Fe₄Co₃NiB₄ (Amm2); MS1; N(E) within ~0.4 eV of EF 0.475 states/eV per atom; spin polarisation in the vicinity of the Fermi level -33.34 %; largest on-site spin moment 2.391 Bohr magnetons
Pd₃Ni₃GeSi₅ (P4mm), -1.2% [110] uniaxial strain; r²SCAN; N(E) within ~0.4 eV of EF 0.280 states/eV per atom; strain energy Es 1.476 meV/atom; uniaxial stress (tension positive) -2.974 GPa
FePtCu (Imm2), moments aligned ↑↑↓; DFT-LDA; N(E) within ~0.4 eV of EF 0.966 states/eV per atom; spin polarisation in the vicinity of the Fermi level -5.03 %; largest on-site spin moment 2.711 Bohr magnetons; relative energy ΔE (FM start = 0) 142.8 meV per Fe atom
Cu2CdSnTe4 (P1); r²SCAN; N(E) within ~0.4 eV of EF 0.301 states/eV per atom; energy relative to the I4̄2m ordering 54.71 meV/atom
Ti₂Pt₃S₃Se₇ (P3m1), pressurized to 3 GPa; HSE06+D3(BJ); N(E) within ~0.4 eV of EF 0.141 states/eV per atom
SnPt₃Te₈ (P3̄m1), under biaxial strain of +2% in the (0001) plane, other dimensions fixed; rev-vdW-DF2; N(E) within ~0.4 eV of EF 0.425 states/eV per atom; strain energy Es 10.68 meV/atom; direction-averaged in-plane stress σip (positive for tension) 3.119 GPa
Mo2Ru7Co3 (Pm), +2.25% shear strain between [100] and [010]; r²SCAN; N(E) within ~0.4 eV of EF 0.892 states/eV per atom; spin polarisation in the vicinity of the Fermi level -9.34 %; largest on-site spin moment 1.572 Bohr magnetons; strain energy Es 3.082 meV/atom; stress in shear 3.285 GPa
Ba3NbFe2S9 (P-3m1), at 2 GPa; AM05; N(E) within ~0.4 eV of EF 0.610 states/eV per atom; spin polarisation in the vicinity of the Fermi level -35.54 %; largest on-site spin moment 2.836 Bohr magnetons